PBE run on Cd2SeTe (No. 156) finished: calculated band gap = 0.24 eV
PET-MAD-S 1.6+D3(BJ) (machine-learned potential) run on CdI2-type MgBr2 (No. 164), biaxially strained by +1% in the (0001) plane finished: energy relative to the unstrained cell = 1.283 meV/atom, mean in-plane stress, positive in tension = 0.762 GPa
PET-MAD-S 1.6 (machine-learned potential) run on InTlNP (No. 160) finished: shear modulus (Hill average) = 31.01 GPa, Young's modulus (Hill average) = 82.52 GPa, elastic constant C11 = 126.5 GPa, elastic constant C12 = 55.07 GPa, elastic constant C13 = 52.22 GPa, elastic constant C33 = 162.1 GPa
PBEsol run on AlGa3N4 (No. 215), biaxially strained by +2% in the (001) plane finished: volume = 11.3 Å³ per atom